Simulation summary

## Zr4Se3S [I4mm]
DFT (r2SCAN) results
energy of formation: -1.46 eV per atom

## YIrSi3 [I4mm, no. 107], (100) surface plane, film thickness 6.2 Å
MS-PBEl results
work function: 4.11 eV

## AgAlS2 [Pna21], (010) surface, 11.8 Å film
DFT (PBEsol) results
ionization potential: 6.13 eV

## Mo7Ag [P4/mmm, no. 123], neutral B at an interstitial site (B_i), Ag-rich limit, 32-atom supercell
PET-OMat-S (machine-learned potential) results
defect formation energy: 0.72 eV

## Cd4ZnSSe4 [R3m, no. 160], (11-20) surface plane, film thickness 4.2 Å
HISS results
remark: doubtful: it includes the strain energy of another functional's geometry
surface energy: 0.29 J/m²

## CrAu12In3 [P4/mmm], neutral Au vacancy (site 4 of 5), 32-atom cell, from the pure elements
r²SCAN+rVV10 results
remark: doubtful: it includes the strain energy of another functional's geometry
defect formation energy: 0.72 eV

## HgMg2ZnTe4 [Pmm2, no. 25]
DFT (PBEsol) results
longitudinal speed of sound in a polycrystal: 3.347 km/s
transverse speed of sound in a polycrystal: 1.635 km/s
elastic Debye temperature: 172.0 K

## Ti5Sn3 [P63/mcm], Ta substituting for Ti (15-fold site), 1 in 20
optB88-vdW results
remark: doubtful: it includes the strain energy of another functional's geometry
substitution energy: 0.90 eV

## TaIrSi [Pnma], Ti substituting for Ta, 1 in 8
optPBE-vdW results
remark: doubtful: it includes the strain energy of another functional's geometry
substitution energy: -0.69 eV

## Mg6AgAl [I4/mmm, no. 139]
hybrid DFT (HSE06) results
calculated band gap: 0.00 eV

## CoPtNi2 [P4mm, no. 99], (110) surface plane, film thickness 3.7 Å
DFT (r2SCAN) results
work function: 5.10 eV

## La3Pt2NiIn3 [P-62m, no. 189]
hybrid DFT (HSE06) results
density of states within about 0.2 eV of the Fermi level: 0.665 states/eV per atom

## ordered Ga0.6Al0.4Sb [C2, no. 5], (100) surface plane, film thickness 14.5 Å
SOGGA results
ionization potential: 4.72 eV

## La3Y5S8 [R-3m], Te substituting for S (next to 2 La and 4 Y), 1 in 16
hybrid DFT (HSE06) results
substitution energy: 1.65 eV

## ordered CdSe0.125Te0.875 [Pmm2, no. 25]
hybrid DFT (HSE06) results
calculated band gap: 1.40 eV

## Y6P5As [C2/m, no. 12]
PET-OMAD-S (machine-learned potential) results
energy of formation: -1.67 eV per atom

## Bf-titanium monoboride
hybrid DFT (HSE06) results
density of states within about 0.2 eV of the Fermi level: 0.349 states/eV per atom
mean Fermi velocity: 5.530 10⁵ m/s

## Ga2Al2PSb3 [Pmm2]
GAM results
volume: 28.2 Å³ per atom

## Ta3NbW4 [Pmmm]
r²SCAN+SOC results
density of states within about 0.4 eV of the Fermi level: 0.754 states/eV per atom

## TaNb5C3 [R3, no. 146], neutral Nb-on-Ta antisite (NbTa), relative to the pure elements, supercell of 36 atoms
DFT (r2SCAN) results
defect formation energy: 0.17 eV

## ZrTiZnGa [I-4m2]
r²SCAN+D3(BJ)-ATM results
density of states within about 0.2 eV of the Fermi level: 0.735 states/eV per atom
mean Fermi velocity: 3.231 10⁵ m/s

## nickel cobalt sulfide (NiCo2S4) [I41/amd, no. 141], Ni-site In (InNi), on 1 of 4 sublattice sites
SCAN results
density of states within about 0.4 eV of the Fermi level: 0.483 states/eV per atom

## Cu4Al3 [R-3, no. 148], neutral Al-on-Cu antisite (AlCu) (next to 6 Al and 8 Cu), supercell size: 28 atoms
DFT (LDA) results
density of states within about 0.4 eV of the Fermi level: 0.267 states/eV per atom

## L12 Fe3Ga
PBEsol+DMFT results
largest lasting moment of a d shell in the paramagnet: 1.651 μB
largest instantaneous moment of a d shell: 2.256 μB